1. tetragonal MoWN₂ (space group P4/mmm): GGA-PBE DOS near EF (about ±0.2 eV) 0.663 states/eV per atom, ⟨vF⟩ 5.736 10⁵ m/s
2. tetragonal WGeSi (space group I4mm), +2.25% biaxial strain parallel to (100): PBE+SOC DOS near EF (about ±0.2 eV) 0.225 states/eV per atom, ⟨vF⟩ 4.477 10⁵ m/s
3. trigonal HgTiNSb (space group P3m1), under 2 GPa pressure: GGA-PBE (remark: doubtful) DOS near EF (about ±0.2 eV) 0.133 states/eV per atom
4. orthorhombic NbRuIrCo (space group Pmmm): PW91 DOS near EF (about ±0.2 eV) 0.799 states/eV per atom, ⟨vF⟩ 4.209 10⁵ m/s
5. Ca2TiRuO6 (space group P4/mmm): GGA-PBE DOS near EF (about ±0.2 eV) 0.350 states/eV per atom, degree of spin polarisation around EF 2.19 %
6. orthorhombic Co₅PdGe₂Si (space group Amm2): GGA-PBE DOS near EF (about ±0.2 eV) 0.812 states/eV per atom, degree of spin polarisation around EF -45.76 %, largest local spin magnetic moment μ_spin 1.028 μB
7. tetragonal TiVO₄ (space group I-4m2), [001] axis strained uniaxially by +3.6%: GGA-PBE DOS near EF (about ±0.2 eV) 0.569 states/eV per atom, degree of spin polarisation around EF 97.69 %, largest local spin magnetic moment μ_spin 0.799 μB, E_strain 4.127 meV/atom, uniaxial stress (tension positive) 3.047 GPa
8. cubic SrTaO₃: GGA-PBE DOS near EF (about ±0.2 eV) 0.238 states/eV per atom, polycrystalline shear modulus in the Voigt-Reuss-Hill approximation 80.61 GPa, E_VRH 211.1 GPa, elastic modulus C11 377.0 GPa, elastic modulus C12 88.03 GPa, elastic modulus C44 53.38 GPa
9. rhombohedral Hf₅CN₄ (space group R-3m), [0001] axis strained uniaxially by +1%: GGA-PBEsol DOS near EF (about ±0.2 eV) 0.283 states/eV per atom, E_strain 1.262 meV/atom, uniaxial stress (tension positive) 3.622 GPa
10. Ta3Nb2C5 (space group C2/m), +2.4% biaxial strain in the (010) plane: TPSS DOS near EF (about ±0.2 eV) 0.342 states/eV per atom
11. trigonal TaNbVN₃ (space group P3m1), [1-100] axis strained uniaxially by -1%: MS2 DOS near EF (about ±0.2 eV) 0.081 states/eV per atom
12. trigonal IrRhCo₂ (space group P3m1): GGA-PBEsol (remark: doubtful: the average over energy may be far from the value at the Fermi level itself, and can even change the other way) DOS near EF (about ±0.2 eV) 1.057 states/eV per atom
13. tetragonal Sr₂ZrMoO₆ (space group P4/mmm): GGA-PBE DOS near EF (about ±0.2 eV) 0.272 states/eV per atom
14. monoclinic MnFeSb₂O₆ (space group Cm): LAK DOS near EF (about ±0.2 eV) 0.244 states/eV per atom, degree of spin polarisation around EF -47.02 %, largest local spin magnetic moment μ_spin 4.064 μB
15. tetragonal Mn₂Fe₂CoNi₃ (space group P4mm), -1.5% biaxial strain parallel to (001): GGA-PBEsol DOS near EF (about ±0.2 eV) 1.200 states/eV per atom, degree of spin polarisation around EF 14.90 %, largest local spin magnetic moment μ_spin 2.276 μB, E_strain 4.494 meV/atom, ⟨σ∥⟩ (tension positive) -4.356 GPa
16. tantalum ditelluride, sheet: LDA DOS near EF (about ±0.2 eV) 1.018 states/eV per atom
17. beta-CoGa, +1.6% axial strain along [111] at fixed cross-section: GGA-PBE DOS near EF (about ±0.2 eV) 0.639 states/eV per atom, ⟨vF⟩ 2.485 10⁵ m/s, E_strain 2.612 meV/atom, uniaxial stress (tension positive) 4.651 GPa
18. orthorhombic Re₃B (space group Cmcm), under 5 GPa pressure: GGA-PBEsol DOS near EF (about ±0.2 eV) 0.538 states/eV per atom
19. PbSi (space group I-4m2), on the lattice of PbGa: GGA-PBE DOS near EF (about ±0.2 eV) 0.556 states/eV per atom, ⟨vF⟩ 10.66 10⁵ m/s
20. Ru2Ni (space group Fm-3m), on the lattice of Fe2Ni: RPBE DOS near EF (about ±0.2 eV) 1.617 states/eV per atom, ⟨vF⟩ 3.494 10⁵ m/s, largest local spin magnetic moment μ_spin 0.000 μB
21. cubic Li₂ZnGe (space group F-43m): AM05 (remark: doubtful) DOS near EF (about ±0.2 eV) 0.030 states/eV per atom
22. MoNi3 (space group Pmmn), on the lattice of TaNi3: GGA-PBEsol DOS near EF (about ±0.2 eV) 0.856 states/eV per atom
23. trigonal NbMo₃C₂N₂ (space group P3m1): LDA DOS near EF (about ±0.2 eV) 0.280 states/eV per atom
24. tetragonal Ba₂Sb (space group I4/mmm): AM05 DOS near EF (about ±0.2 eV) 0.667 states/eV per atom